Relaxed structures from a DFT study of a Ga vacancy near the interface of pseudomorphic Al0.5Ga0.5N on GaN(0001)

They can include metastable forms and reference structures, such as a clean host or a free molecule. Learned potentials proposed many of the starting structures, and made any amorphous part.

A periodic cell (Al40Ga119N160, charge +1), relaxed in HSE06:
319
Lattice="12.7344 0 0 0 11.0283 0 0 0 25.6158" pbc="T T T"
N 0.002 1.84 0.732
N 3.181 1.837 0.687
N 6.369 1.84 0.728
N 9.549 1.838 0.69
N 1.589 4.595 0.688
N 4.776 4.597 0.734
N 7.957 4.595 0.69
N 11.145 4.597 0.733
N 3.185 7.354 0.731
N 6.364 7.351 0.689
N 9.552 7.354 0.732
N 12.732 7.352 0.685
N 1.593 10.111 0.73
N 4.773 10.108 0.687
N 7.96 10.11 0.734
N 11.14 10.109 0.687
Ga 4.769 0.916 1.345
Ga 11.138 0.916 1.346
Ga 3.176 3.674 1.346
Ga 9.546 3.674 1.347
Ga 1.585 6.431 1.345
Ga 7.954 6.432 1.347
Ga 6.361 9.187 1.347
Ga 12.729 9.187 1.344
Ga 1.596 0.922 1.359
Ga 7.964 0.923 1.359
Ga 0.005 3.68 1.359
Ga 6.372 3.679 1.359
Ga 4.779 6.438 1.36
Ga 11.148 6.437 1.359
Ga 3.187 9.193 1.358
Ga 9.557 9.193 1.36
N 1.593 0.92 3.309
N 4.773 0.918 3.3
N 7.96 0.92 3.309
N 11.14 0.918 3.301
N 0.001 3.677 3.31
N 3.181 3.675 3.301
N 6.368 3.677 3.309
N 9.548 3.675 3.302
N 1.589 6.433 3.301
N 4.776 6.435 3.31
N 7.956 6.433 3.302
N 11.143 6.435 3.309
N 3.185 9.192 3.309
N 6.364 9.19 3.302
N 9.552 9.192 3.31
N 12.732 9.19 3.3
Ga 3.184 1.839 3.942
Ga 6.365 1.838 3.939
Ga 9.551 1.839 3.942
Ga 12.733 1.838 3.939
Ga 1.592 4.596 3.942
Ga 4.774 4.595 3.939
Ga 7.959 4.596 3.942
Ga 11.141 4.595 3.939
Ga 0 7.353 3.941
Ga 3.181 7.352 3.939
Ga 6.367 7.353 3.943
Ga 9.549 7.352 3.939
Ga 1.59 10.109 3.938
Ga 4.775 10.11 3.942
Ga 7.957 10.109 3.939
Ga 11.143 10.11 3.942
N 3.183 1.838 5.897
N 6.366 1.838 5.896
N 9.55 1.838 5.897
N 12.733 1.838 5.895
N 1.591 4.595 5.897
N 4.774 4.595 5.896
N 7.958 4.595 5.897
N 11.141 4.595 5.896
N -0.001 7.353 5.896
N 3.182 7.352 5.895
N 6.366 7.353 5.898
N 9.549 7.352 5.896
N 1.59 10.109 5.895
N 4.774 10.11 5.897
N 7.957 10.109 5.896
N 11.142 10.11 5.897
Ga 1.59 0.919 6.528
Ga 4.774 0.919 6.529
Ga 7.957 0.919 6.529
Ga 11.142 0.919 6.528
Ga 3.183 3.676 6.529
Ga 6.365 3.676 6.529
Ga 9.55 3.676 6.529
Ga 12.733 3.676 6.528
Ga 1.591 6.434 6.528
Ga 4.773 6.433 6.528
Ga 7.958 6.433 6.528
Ga 11.141 6.433 6.528
Ga -0.001 9.19 6.528
Ga 3.182 9.19 6.528
Ga 6.366 9.191 6.529
Ga 9.549 9.19 6.528
N 1.59 0.919 8.488
N 4.774 0.919 8.487
N 7.957 0.919 8.489
N 11.141 0.919 8.486
N 3.182 3.676 8.486
N 6.365 3.675 8.489
N 9.549 3.676 8.487
N 12.732 3.676 8.487
N 1.59 6.433 8.485
N 4.773 6.432 8.488
N 7.958 6.433 8.486
N 11.141 6.433 8.487
N 3.182 9.19 8.488
N 6.365 9.191 8.486
N 9.548 9.19 8.488
N 12.733 9.19 8.485
Ga 3.183 1.838 9.115
Ga 6.364 1.837 9.118
Ga 9.55 1.838 9.115
Ga 12.732 1.838 9.116
Ga 1.59 4.596 9.114
Ga 4.772 4.594 9.118
Ga 7.958 4.596 9.115
Ga 11.14 4.595 9.116
Ga -0.001 7.353 9.115
Ga 3.18 7.351 9.117
Ga 6.366 7.352 9.113
Ga 9.549 7.351 9.117
Ga 1.588 10.108 9.117
Ga 4.774 10.11 9.115
Ga 7.956 10.108 9.118
Ga 11.142 10.109 9.114
N 3.184 1.838 11.075
N 6.363 1.836 11.083
N 9.551 1.838 11.075
N 12.73 1.837 11.078
N 1.591 4.597 11.072
N 4.771 4.593 11.081
N 7.958 4.596 11.076
N 11.139 4.594 11.078
N 0 7.353 11.074
N 3.178 7.35 11.078
N 6.367 7.352 11.071
N 9.547 7.35 11.078
N 1.586 10.107 11.078
N 4.775 10.11 11.075
N 7.955 10.108 11.081
N 11.144 10.11 11.073
Ga 1.59 0.919 11.698
Ga 4.77 0.917 11.71
Ga 7.959 0.919 11.7
Ga 11.14 0.916 11.709
Ga -0.001 3.677 11.7
Ga 3.177 3.675 11.707
Ga 6.367 3.677 11.7
Ga 9.549 3.676 11.707
Ga 1.586 6.432 11.711
Ga 4.774 6.436 11.697
Ga 7.955 6.434 11.708
Ga 11.143 6.434 11.7
Ga 3.181 9.19 11.698
Ga 6.362 9.187 11.707
Ga 9.553 9.19 11.698
Ga 12.73 9.188 11.711
N 1.618 0.935 13.656
N 4.743 0.901 13.688
N 7.987 0.936 13.666
N 11.112 0.9 13.679
N 0.028 3.694 13.658
N 3.147 3.66 13.677
N 6.395 3.693 13.666
N 9.522 3.66 13.676
N 1.559 6.416 13.682
N 7.928 6.418 13.68
N 4.803 6.453 13.656
N 11.172 6.451 13.659
N 3.209 9.207 13.656
N 6.334 9.168 13.678
N 9.582 9.207 13.656
N 12.702 9.173 13.683
Al 3.174 1.84 14.248
Al 9.555 1.841 14.246
Al 7.963 4.598 14.246
Al 4.771 10.101 14.249
Ga 0 1.84 14.268
Ga 6.366 1.838 14.26
Al 1.586 4.596 14.256
Ga 4.767 4.601 14.257
Ga 11.145 4.598 14.269
Al 6.364 7.348 14.256
Ga 3.182 7.353 14.268
Ga 9.554 7.353 14.268
Al 12.731 7.353 14.258
Ga 1.591 10.11 14.27
Ga 7.96 10.1 14.257
Al 11.141 10.109 14.257
N 3.144 1.824 16.147
N 9.523 1.826 16.145
N 7.934 4.579 16.145
N 4.743 10.081 16.148
N 0.026 1.857 16.231
N 1.556 4.577 16.158
N 4.794 4.613 16.22
N 11.17 4.613 16.234
N 6.334 7.328 16.159
N 12.7 7.336 16.158
N 3.209 7.367 16.232
N 9.58 7.369 16.232
N 1.619 10.127 16.234
N 7.983 10.116 16.22
N 11.107 10.093 16.159
N 6.392 1.853 16.26
Al 7.97 0.915 16.735
Al 6.369 3.689 16.735
Al 1.592 0.922 16.787
Ga 4.759 0.909 16.752
Ga 11.135 0.916 16.791
Al 0.003 3.68 16.791
Ga 3.168 3.672 16.788
Ga 9.544 3.673 16.791
Ga 1.579 6.429 16.794
Al 4.775 6.435 16.788
Ga 7.954 6.429 16.791
Al 11.148 6.438 16.791
Al 3.184 9.189 16.788
Ga 6.356 9.179 16.788
Al 9.556 9.192 16.788
Ga 12.723 9.186 16.797
N 8.206 0.814 18.62
N 6.401 3.945 18.62
N 4.504 0.761 18.68
N 1.607 0.937 18.688
N 0.032 3.696 18.691
N 4.8 6.456 18.691
N 11.179 6.454 18.691
N 3.202 9.193 18.689
N 9.588 9.206 18.69
N 11.12 0.902 18.758
N 3.14 3.662 18.759
N 9.526 3.663 18.762
N 1.552 6.413 18.759
N 7.938 6.426 18.759
N 6.333 9.159 18.76
N 12.699 9.173 18.761
Ga 0.004 1.849 19.334
Al 1.572 4.599 19.332
Ga 11.163 4.61 19.334
Ga 3.174 7.347 19.334
Al 6.362 7.334 19.332
Ga 9.573 7.359 19.334
Al 12.727 7.353 19.331
Ga 1.591 10.112 19.332
Al 11.138 10.108 19.331
Al 3.111 1.866 19.352
Al 9.601 1.868 19.358
Ga 4.731 4.618 19.356
Al 8.012 4.626 19.358
Al 4.761 10.029 19.352
Ga 7.959 10.058 19.355
N 3.14 1.825 21.23
N 9.523 1.823 21.233
N 1.556 4.575 21.225
N 7.933 4.58 21.233
N 6.332 7.33 21.225
N 12.699 7.333 21.224
N 4.74 10.078 21.23
N 11.107 10.091 21.224
N 0.03 1.859 21.294
N 4.797 4.619 21.3
N 11.173 4.613 21.295
N 3.209 7.369 21.294
N 9.585 7.369 21.294
N 1.622 10.129 21.294
N 7.99 10.116 21.3
N 6.397 1.856 21.521
Al 1.587 0.919 21.875
Ga 4.721 0.888 21.872
Al 8.015 0.892 21.886
Ga 11.145 0.909 21.876
Al 0.005 3.681 21.873
Ga 3.164 3.676 21.884
Al 6.372 3.739 21.887
Ga 9.548 3.675 21.886
Ga 1.576 6.428 21.872
Al 4.774 6.447 21.875
Ga 7.954 6.441 21.877
Al 11.151 6.437 21.872
Al 3.178 9.187 21.875
Ga 6.357 9.177 21.884
Al 9.566 9.187 21.875
Ga 12.724 9.183 21.869
N 1.626 0.94 23.764
N 4.737 0.897 23.826
N 8.001 0.935 23.772
N 11.11 0.9 23.827
N 0.035 3.697 23.764
N 3.148 3.658 23.831
N 6.402 3.705 23.772
N 9.518 3.658 23.832
N 1.557 6.414 23.825
N 7.926 6.416 23.827
N 4.809 6.455 23.764
N 11.178 6.454 23.763
N 3.217 9.21 23.763
N 6.333 9.169 23.831
N 9.587 9.211 23.764
N 12.7 9.172 23.823
Ga 0.006 1.844 24.402
Al 3.174 1.838 24.412
Ga 6.372 1.841 24.4
Al 9.554 1.839 24.415
Al 1.585 4.595 24.41
Ga 4.774 4.604 24.408
Al 7.961 4.598 24.415
Ga 11.152 4.601 24.403
Al 6.362 7.348 24.412
Ga 3.186 7.356 24.401
Ga 9.56 7.356 24.403
Al 12.73 7.352 24.407
Ga 1.595 10.112 24.4
Al 4.769 10.102 24.412
Ga 7.966 10.105 24.408
Al 11.14 10.107 24.409

A periodic cell (Al40Ga119N160, charge +1, net moment 4 μB), relaxed in HSE06:
319
Lattice="12.7344 0 0 0 11.0283 0 0 0 25.6158" pbc="T T T"
N 0.001 1.839 0.732
N 3.181 1.837 0.688
N 6.368 1.839 0.729
N 9.549 1.837 0.69
N 1.589 4.594 0.688
N 4.776 4.596 0.735
N 7.957 4.594 0.691
N 11.144 4.596 0.732
N 3.185 7.353 0.731
N 6.364 7.35 0.689
N 9.552 7.353 0.732
N 12.732 7.351 0.685
N 1.593 10.11 0.731
N 4.772 10.107 0.688
N 7.96 10.109 0.735
N 11.14 10.108 0.687
Ga 4.769 0.916 1.345
Ga 11.138 0.915 1.347
Ga 3.176 3.673 1.347
Ga 9.546 3.674 1.348
Ga 1.585 6.43 1.345
Ga 7.954 6.431 1.348
Ga 6.361 9.186 1.347
Ga 12.729 9.187 1.344
Ga 1.595 0.921 1.359
Ga 7.963 0.922 1.359
Ga 0.004 3.679 1.359
Ga 6.372 3.679 1.359
Ga 4.779 6.437 1.361
Ga 11.148 6.436 1.359
Ga 3.186 9.193 1.359
Ga 9.557 9.192 1.36
N 1.593 0.92 3.309
N 4.773 0.918 3.301
N 7.959 0.92 3.309
N 11.14 0.917 3.302
N 0.001 3.677 3.31
N 3.18 3.674 3.302
N 6.368 3.676 3.309
N 9.548 3.675 3.303
N 1.589 6.432 3.301
N 4.776 6.434 3.311
N 7.956 6.432 3.303
N 11.143 6.434 3.309
N 3.184 9.191 3.309
N 6.364 9.189 3.302
N 9.552 9.191 3.31
N 12.731 9.189 3.3
Ga 3.183 1.838 3.942
Ga 6.365 1.837 3.939
Ga 9.551 1.838 3.942
Ga 12.732 1.837 3.939
Ga 1.591 4.596 3.942
Ga 4.773 4.594 3.939
Ga 7.959 4.595 3.943
Ga 11.141 4.594 3.939
Ga 0 7.353 3.941
Ga 3.181 7.351 3.939
Ga 6.367 7.352 3.943
Ga 9.549 7.351 3.939
Ga 1.589 10.108 3.939
Ga 4.775 10.11 3.942
Ga 7.957 10.108 3.939
Ga 11.143 10.109 3.942
N 3.183 1.838 5.897
N 6.365 1.837 5.896
N 9.549 1.838 5.898
N 12.733 1.837 5.896
N 1.591 4.595 5.897
N 4.774 4.594 5.896
N 7.958 4.594 5.898
N 11.141 4.594 5.896
N -0.001 7.352 5.896
N 3.182 7.352 5.896
N 6.366 7.352 5.898
N 9.549 7.352 5.896
N 1.59 10.108 5.895
N 4.774 10.109 5.897
N 7.957 10.109 5.896
N 11.142 10.109 5.897
Ga 1.59 0.918 6.528
Ga 4.774 0.919 6.529
Ga 7.957 0.918 6.529
Ga 11.141 0.919 6.529
Ga 3.182 3.676 6.529
Ga 6.365 3.675 6.529
Ga 9.55 3.676 6.529
Ga 12.733 3.675 6.528
Ga 1.59 6.433 6.528
Ga 4.773 6.432 6.528
Ga 7.958 6.433 6.529
Ga 11.141 6.433 6.528
Ga -0.001 9.19 6.528
Ga 3.182 9.19 6.528
Ga 6.366 9.19 6.529
Ga 9.549 9.19 6.528
N 1.59 0.918 8.488
N 4.774 0.918 8.487
N 7.957 0.918 8.489
N 11.141 0.918 8.486
N 3.182 3.675 8.486
N 6.365 3.675 8.489
N 9.549 3.675 8.487
N 12.732 3.675 8.487
N 1.59 6.433 8.485
N 4.773 6.432 8.488
N 7.958 6.432 8.486
N 11.141 6.433 8.487
N 3.182 9.189 8.488
N 6.365 9.19 8.486
N 9.548 9.19 8.488
N 12.733 9.189 8.485
Ga 3.183 1.838 9.115
Ga 6.364 1.837 9.118
Ga 9.55 1.837 9.115
Ga 12.732 1.837 9.116
Ga 1.59 4.596 9.114
Ga 4.772 4.594 9.118
Ga 7.958 4.595 9.115
Ga 11.14 4.594 9.116
Ga -0.001 7.352 9.115
Ga 3.18 7.351 9.117
Ga 6.366 7.352 9.113
Ga 9.549 7.351 9.116
Ga 1.588 10.108 9.117
Ga 4.774 10.109 9.115
Ga 7.956 10.108 9.118
Ga 11.142 10.109 9.114
N 3.184 1.838 11.075
N 6.363 1.836 11.083
N 9.551 1.838 11.075
N 12.73 1.837 11.078
N 1.591 4.596 11.072
N 4.771 4.593 11.081
N 7.959 4.596 11.075
N 11.139 4.594 11.077
N 3.178 7.35 11.078
N 9.547 7.35 11.078
N 0 7.353 11.074
N 6.367 7.352 11.071
N 1.587 10.107 11.078
N 4.775 10.11 11.075
N 7.955 10.107 11.081
N 11.144 10.109 11.072
Ga 1.59 0.918 11.698
Ga 4.77 0.916 11.71
Ga 7.959 0.919 11.7
Ga 11.14 0.916 11.708
Ga 0 3.677 11.699
Ga 3.177 3.675 11.707
Ga 6.367 3.677 11.7
Ga 9.549 3.675 11.706
Ga 1.587 6.431 11.711
Ga 4.775 6.435 11.697
Ga 7.955 6.433 11.708
Ga 11.143 6.434 11.7
Ga 3.181 9.19 11.698
Ga 6.362 9.186 11.707
Ga 9.553 9.19 11.697
Ga 12.73 9.188 11.711
N 1.619 0.935 13.656
N 4.744 0.901 13.688
N 7.987 0.936 13.666
N 11.113 0.9 13.678
N 0.028 3.693 13.657
N 3.147 3.659 13.677
N 6.396 3.692 13.666
N 9.523 3.66 13.675
N 1.559 6.415 13.682
N 7.928 6.418 13.679
N 4.803 6.453 13.655
N 11.172 6.451 13.658
N 3.209 9.206 13.656
N 6.335 9.168 13.677
N 9.583 9.206 13.655
N 12.702 9.172 13.683
Al 3.174 1.84 14.248
Al 9.556 1.841 14.245
Al 7.965 4.598 14.245
Al 4.771 10.1 14.249
Ga 0.001 1.84 14.267
Ga 6.366 1.838 14.26
Al 1.586 4.595 14.256
Ga 4.767 4.601 14.256
Ga 11.145 4.598 14.269
Al 6.364 7.348 14.255
Ga 3.182 7.353 14.268
Ga 9.554 7.353 14.268
Al 12.732 7.352 14.258
Ga 1.591 10.11 14.269
Ga 7.96 10.099 14.257
Al 11.141 10.108 14.257
N 3.144 1.824 16.147
N 9.525 1.826 16.142
N 7.936 4.579 16.142
N 4.743 10.08 16.147
N 0.027 1.857 16.23
N 1.556 4.577 16.157
N 4.793 4.613 16.218
N 11.171 4.613 16.233
N 6.334 7.327 16.159
N 12.701 7.335 16.158
N 3.209 7.366 16.231
N 9.581 7.369 16.231
N 1.619 10.127 16.234
N 7.984 10.115 16.218
N 11.108 10.093 16.159
N 6.394 1.853 16.262
Al 7.974 0.914 16.732
Al 6.371 3.691 16.732
Al 1.592 0.922 16.787
Ga 4.758 0.909 16.752
Ga 11.136 0.916 16.79
Al 0.003 3.679 16.79
Ga 3.169 3.672 16.787
Ga 9.545 3.672 16.789
Ga 1.579 6.428 16.794
Al 4.775 6.435 16.788
Ga 7.954 6.429 16.791
Al 11.149 6.437 16.791
Al 3.184 9.189 16.787
Ga 6.356 9.179 16.788
Al 9.556 9.192 16.787
Ga 12.724 9.186 16.797
N 8.213 0.811 18.614
N 6.403 3.953 18.614
N 4.5 0.758 18.679
N 1.606 0.936 18.688
N 0.032 3.696 18.69
N 4.8 6.457 18.69
N 11.179 6.454 18.69
N 3.201 9.192 18.688
N 9.589 9.206 18.689
N 11.122 0.902 18.757
N 3.141 3.661 18.759
N 9.526 3.662 18.761
N 1.552 6.412 18.759
N 7.939 6.428 18.759
N 6.333 9.159 18.759
N 12.699 9.172 18.761
Ga 0.004 1.849 19.334
Al 1.573 4.599 19.331
Ga 11.164 4.609 19.334
Ga 3.173 7.346 19.334
Al 6.362 7.334 19.331
Ga 9.574 7.359 19.333
Al 12.727 7.353 19.33
Ga 1.591 10.111 19.332
Al 11.139 10.108 19.331
Al 3.11 1.865 19.352
Al 9.603 1.867 19.356
Ga 4.732 4.617 19.355
Al 8.013 4.628 19.356
Al 4.759 10.028 19.351
Ga 7.96 10.059 19.354
N 3.139 1.824 21.23
N 9.522 1.823 21.232
N 1.555 4.574 21.224
N 7.932 4.579 21.232
N 6.332 7.329 21.225
N 12.698 7.332 21.224
N 4.74 10.076 21.23
N 11.107 10.091 21.224
N 0.029 1.858 21.294
N 4.797 4.617 21.299
N 11.173 4.613 21.295
N 3.209 7.368 21.294
N 9.584 7.369 21.294
N 1.621 10.128 21.293
N 7.99 10.116 21.299
N 6.394 1.854 21.53
Al 1.586 0.919 21.875
Ga 4.72 0.887 21.875
Al 8.014 0.891 21.889
Ga 11.144 0.908 21.876
Al 0.004 3.68 21.873
Ga 3.164 3.675 21.884
Al 6.371 3.738 21.889
Ga 9.548 3.674 21.885
Ga 1.576 6.427 21.871
Al 4.774 6.446 21.875
Ga 7.954 6.44 21.876
Al 11.151 6.436 21.872
Al 3.177 9.186 21.875
Ga 6.357 9.177 21.884
Al 9.566 9.186 21.874
Ga 12.723 9.182 21.868
N 1.625 0.939 23.764
N 4.735 0.896 23.829
N 8.001 0.934 23.774
N 11.109 0.9 23.827
N 0.035 3.696 23.764
N 3.148 3.657 23.831
N 6.402 3.705 23.774
N 9.518 3.657 23.832
N 1.556 6.413 23.825
N 7.926 6.415 23.827
N 4.809 6.454 23.764
N 11.178 6.453 23.763
N 3.217 9.209 23.764
N 6.333 9.169 23.831
N 9.586 9.21 23.764
N 12.7 9.171 23.823
Ga 0.005 1.843 24.402
Al 3.173 1.837 24.413
Ga 6.372 1.841 24.4
Al 9.553 1.838 24.416
Al 1.584 4.595 24.41
Ga 4.774 4.603 24.409
Al 7.961 4.597 24.416
Ga 11.151 4.601 24.403
Al 6.362 7.347 24.412
Ga 3.185 7.355 24.401
Ga 9.559 7.355 24.402
Al 12.73 7.351 24.407
Ga 1.595 10.112 24.4
Al 4.768 10.101 24.413
Ga 7.966 10.104 24.408
Al 11.14 10.106 24.409

A periodic cell (Al40Ga119N160, net moment 3 μB), relaxed in HSE06:
319
Lattice="12.7344 0 0 0 11.0283 0 0 0 25.6158" pbc="T T T"
N 0.002 1.84 0.731
N 3.181 1.837 0.683
N 6.369 1.839 0.717
N 9.549 1.837 0.685
N 1.589 4.595 0.686
N 4.776 4.597 0.729
N 7.957 4.595 0.685
N 11.145 4.597 0.731
N 3.185 7.353 0.73
N 6.364 7.351 0.686
N 9.553 7.354 0.731
N 12.732 7.352 0.685
N 1.593 10.111 0.73
N 4.772 10.108 0.683
N 7.961 10.11 0.729
N 11.14 10.108 0.685
Ga 4.772 0.917 1.332
Ga 7.961 0.923 1.346
Ga 11.137 0.916 1.338
Ga 3.178 3.673 1.337
Ga 6.372 3.677 1.346
Ga 9.545 3.673 1.337
Ga 1.586 6.431 1.339
Ga 7.954 6.43 1.338
Ga 6.361 9.188 1.336
Ga 12.729 9.188 1.338
Ga 1.597 0.922 1.351
Ga 0.004 3.679 1.353
Ga 4.779 6.436 1.351
Ga 11.147 6.437 1.352
Ga 3.188 9.194 1.35
Ga 9.555 9.194 1.351
N 1.593 0.92 3.306
N 4.773 0.918 3.294
N 7.959 0.92 3.303
N 11.14 0.918 3.298
N 0.001 3.677 3.307
N 3.18 3.675 3.297
N 6.368 3.676 3.303
N 9.548 3.675 3.297
N 1.589 6.432 3.299
N 4.776 6.434 3.306
N 7.956 6.432 3.298
N 11.143 6.434 3.307
N 3.184 9.191 3.306
N 6.364 9.189 3.297
N 9.551 9.191 3.306
N 12.731 9.189 3.298
Ga 3.184 1.838 3.935
Ga 6.365 1.837 3.931
Ga 9.55 1.838 3.935
Ga 12.732 1.837 3.933
Ga 1.592 4.595 3.937
Ga 4.774 4.594 3.932
Ga 7.958 4.595 3.935
Ga 11.14 4.594 3.933
Ga 0 7.353 3.937
Ga 3.182 7.352 3.933
Ga 6.367 7.353 3.936
Ga 9.549 7.352 3.933
Ga 1.59 10.109 3.933
Ga 4.775 10.111 3.935
Ga 7.957 10.109 3.932
Ga 11.142 10.11 3.937
N 3.183 1.838 5.893
N 6.365 1.837 5.891
N 9.549 1.838 5.893
N 12.732 1.837 5.892
N 1.591 4.595 5.894
N 4.774 4.594 5.891
N 7.957 4.595 5.893
N 11.14 4.595 5.892
N -0.001 7.352 5.894
N 3.182 7.352 5.892
N 6.366 7.352 5.894
N 9.549 7.352 5.892
N 1.59 10.109 5.892
N 4.774 10.109 5.893
N 7.957 10.109 5.891
N 11.141 10.109 5.894
Ga 1.59 0.918 6.525
Ga 4.774 0.919 6.525
Ga 7.957 0.918 6.525
Ga 11.141 0.919 6.526
Ga 3.183 3.676 6.525
Ga 6.365 3.675 6.525
Ga 9.549 3.676 6.526
Ga 12.732 3.675 6.526
Ga 1.59 6.433 6.526
Ga 4.773 6.432 6.525
Ga 7.958 6.433 6.525
Ga 11.14 6.433 6.526
Ga 3.182 9.19 6.525
Ga 6.366 9.19 6.525
Ga 9.548 9.19 6.526
Ga 12.733 9.19 6.526
N 1.589 0.918 8.485
N 4.773 0.918 8.483
N 7.956 0.918 8.485
N 11.14 0.918 8.483
N 3.181 3.675 8.483
N 6.364 3.675 8.485
N 9.549 3.675 8.483
N 12.732 3.675 8.485
N 1.589 6.433 8.483
N 4.772 6.432 8.485
N 7.957 6.432 8.482
N 11.14 6.433 8.486
N 3.181 9.189 8.485
N 6.365 9.19 8.483
N 9.548 9.189 8.485
N 12.732 9.19 8.483
Ga 3.182 1.838 9.115
Ga 6.364 1.837 9.118
Ga 9.55 1.838 9.115
Ga 12.731 1.837 9.118
Ga 1.59 4.595 9.115
Ga 4.772 4.594 9.118
Ga 7.958 4.595 9.115
Ga 11.139 4.594 9.118
Ga -0.001 7.352 9.117
Ga 3.18 7.351 9.118
Ga 6.366 7.352 9.114
Ga 9.547 7.351 9.118
Ga 1.588 10.108 9.119
Ga 4.774 10.109 9.115
Ga 7.956 10.108 9.118
Ga 11.141 10.109 9.116
N 3.183 1.838 11.072
N 6.362 1.835 11.078
N 9.55 1.838 11.072
N 12.729 1.836 11.078
N 1.591 4.596 11.072
N 4.77 4.593 11.078
N 7.958 4.596 11.072
N 11.138 4.594 11.078
N 3.178 7.35 11.078
N 9.546 7.35 11.078
N -0.001 7.353 11.074
N 6.367 7.352 11.071
N 1.586 10.107 11.078
N 4.774 10.109 11.072
N 7.954 10.106 11.078
N 11.142 10.109 11.073
Ga 1.59 0.919 11.704
Ga 4.77 0.916 11.714
Ga 7.958 0.919 11.704
Ga 11.138 0.916 11.715
Ga -0.001 3.676 11.705
Ga 3.177 3.674 11.713
Ga 6.366 3.676 11.703
Ga 9.547 3.674 11.713
Ga 1.586 6.431 11.716
Ga 4.774 6.434 11.704
Ga 7.954 6.431 11.715
Ga 11.142 6.434 11.706
Ga 3.182 9.19 11.704
Ga 6.362 9.186 11.714
Ga 9.551 9.19 11.705
Ga 12.729 9.188 11.717
N 1.618 0.935 13.658
N 4.742 0.899 13.682
N 7.987 0.935 13.659
N 11.11 0.9 13.682
N 0.028 3.693 13.659
N 3.148 3.658 13.678
N 6.395 3.692 13.659
N 9.52 3.659 13.678
N 1.558 6.415 13.684
N 7.927 6.415 13.681
N 4.803 6.45 13.658
N 11.171 6.451 13.66
N 3.21 9.206 13.658
N 6.334 9.168 13.68
N 9.58 9.207 13.659
N 12.701 9.173 13.685
Ga -0.001 1.839 14.278
Al 3.177 1.838 14.26
Ga 6.366 1.837 14.272
Al 9.549 1.838 14.259
Al 1.587 4.594 14.264
Ga 4.772 4.596 14.272
Al 7.958 4.594 14.259
Ga 11.143 4.596 14.278
Al 6.364 7.348 14.265
Ga 3.184 7.352 14.278
Ga 9.551 7.353 14.279
Al 12.731 7.352 14.266
Ga 1.592 10.11 14.279
Al 4.772 10.104 14.26
Ga 7.958 10.106 14.273
Al 11.138 10.109 14.267
N 3.147 1.822 16.152
N 9.516 1.824 16.152
N 0.025 1.856 16.236
N 6.39 1.851 16.239
N 1.556 4.577 16.161
N 4.797 4.607 16.227
N 7.93 4.573 16.152
N 11.17 4.613 16.237
N 6.333 7.326 16.163
N 12.7 7.336 16.162
N 3.211 7.366 16.236
N 9.577 7.369 16.237
N 1.62 10.127 16.239
N 4.743 10.084 16.153
N 7.981 10.121 16.228
N 11.106 10.093 16.164
Al 1.596 0.924 16.8
Ga 4.77 0.915 16.789
Al 7.956 0.923 16.784
Ga 11.127 0.918 16.807
Al 0.003 3.68 16.8
Ga 3.171 3.669 16.801
Al 6.37 3.671 16.782
Ga 9.54 3.671 16.804
Ga 1.58 6.428 16.804
Al 4.778 6.429 16.802
Ga 7.95 6.421 16.807
Al 11.146 6.438 16.801
Al 3.189 9.192 16.8
Ga 6.355 9.18 16.802
Al 9.55 9.195 16.803
Ga 12.722 9.188 16.807
N 8.159 0.844 18.647
N 6.404 3.89 18.646
N 4.539 0.781 18.701
N 1.609 0.941 18.696
N 0.033 3.698 18.696
N 4.8 6.452 18.699
N 11.18 6.455 18.696
N 3.207 9.193 18.697
N 9.586 9.205 18.698
N 11.118 0.907 18.768
N 3.14 3.663 18.764
N 9.531 3.665 18.767
N 1.553 6.414 18.765
N 7.94 6.42 18.769
N 6.334 9.155 18.765
N 12.7 9.175 18.767
Ga 0.003 1.849 19.339
Al 1.578 4.597 19.336
Ga 11.158 4.607 19.338
Ga 3.182 7.347 19.338
Al 6.363 7.333 19.335
Ga 9.566 7.36 19.338
Al 12.727 7.354 19.335
Ga 1.598 10.116 19.335
Al 11.133 10.112 19.335
Al 3.139 1.86 19.352
Al 9.565 1.859 19.356
Ga 4.759 4.593 19.353
Al 7.987 4.6 19.356
Al 4.771 10.056 19.351
Ga 7.952 10.094 19.352
N 3.138 1.824 21.234
N 9.527 1.824 21.238
N 1.555 4.576 21.23
N 7.935 4.582 21.238
N 6.332 7.329 21.23
N 12.699 7.334 21.229
N 4.739 10.076 21.233
N 11.108 10.091 21.229
N 0.031 1.859 21.301
N 4.796 4.619 21.304
N 11.175 4.615 21.3
N 3.21 7.369 21.3
N 9.586 7.37 21.3
N 1.622 10.129 21.298
N 7.991 10.115 21.303
N 6.396 1.855 21.462
Ga 4.752 0.905 21.843
Al 1.592 0.922 21.872
Al 7.984 0.91 21.855
Ga 11.139 0.913 21.872
Al 0.005 3.681 21.872
Ga 3.17 3.674 21.876
Al 6.372 3.703 21.856
Ga 9.545 3.673 21.878
Ga 1.579 6.428 21.87
Al 4.777 6.441 21.871
Ga 7.953 6.434 21.872
Al 11.15 6.437 21.871
Al 3.183 9.19 21.872
Ga 6.358 9.18 21.875
Al 9.561 9.19 21.871
Ga 12.724 9.186 21.866
N 1.625 0.939 23.765
N 4.734 0.896 23.819
N 8.003 0.934 23.761
N 11.111 0.899 23.829
N 0.035 3.697 23.766
N 3.148 3.658 23.83
N 6.402 3.707 23.762
N 9.519 3.658 23.832
N 1.557 6.413 23.828
N 7.926 6.417 23.829
N 4.809 6.456 23.765
N 11.179 6.454 23.766
N 3.216 9.209 23.765
N 6.333 9.17 23.829
N 9.588 9.21 23.765
N 12.7 9.171 23.826
Ga 0.006 1.842 24.396
Al 3.179 1.835 24.4
Ga 6.372 1.841 24.371
Al 9.549 1.836 24.402
Al 1.587 4.594 24.405
Ga 4.78 4.6 24.393
Al 7.957 4.596 24.402
Ga 11.15 4.6 24.396
Ga 3.187 7.356 24.395
Al 6.363 7.35 24.404
Ga 9.558 7.356 24.395
Al 12.731 7.351 24.403
Ga 1.596 10.113 24.394
Al 4.77 10.107 24.399
Ga 7.966 10.111 24.393
Al 11.14 10.107 24.403
